Q: What does DFT-HSE06 give for Li on Al's site next to interstitial H in wurtzite AlN (P63mc) (charge +1, spin 1, about Cs symmetry, nucleus: N with 3 Al at 1.90 to 1.94 Å and 1 Li at 2.03 Å, with the most spin, mean of 2 alike) (remark: the ground state is unsure)?
A: The a<sub>iso</sub>(¹⁴N) is 9.51 MHz, the axial part b of the ¹⁴N hyperfine interaction (A∥ = a<sub>iso</sub> + 2b) is 17.6 MHz, the ¹⁴N NQCC is 5.67 MHz, the EFG asymmetry parameter η is 0.05, the atomic spin population (Voronoi partitioning) is 0.753 electrons and the s-orbital spin population in the atom's PAW sphere is 0.017 electrons.

Q: What does PBEsol on HSE06 geometries give for a S substitutional on N next to a C substitutional on N (SN–CN) in zinc-blende boron nitride (charge +1, spin 1/2, about Cs symmetry, nucleus: N with 4 B at 1.55 to 1.58 Å, 2.56 Å from the atom with the most spin)?
A: The a<sub>iso</sub>(¹⁴N) is 4.71 MHz, the axial part b of the ¹⁴N hyperfine interaction (A∥ = a<sub>iso</sub> + 2b) is 3.55 MHz, the ¹⁴N NQCC is 0.42 MHz and the atomic spin population (Voronoi partitioning) is 0.056 electrons.